{"formula": "α-cristobalite SiO2(101) surface with 4.9 single silanol groups per nm²", "case": "band of the rock of CH3 bonded to Si (mixed with the antisymmetric Si-C stretch of CH3 bonded to Si; the 2nd highest in wavenumber of 3 such; 2 modes per cell) at the reacting site before the step O-SiMe3* + SiH2Cl2 → O-SiH2Cl* + SiMe3Cl (earlier: SiMe3(NMe2) binds at O-H and loses NMe2 as HNMe2), 1.6 nm² per periodic cell", "xc": "r2SCAN+rVV10", "remark": "not checked against measurements", "infrared intensity per cell for polarization perpendicular to the surface [km/mol]": 0.1}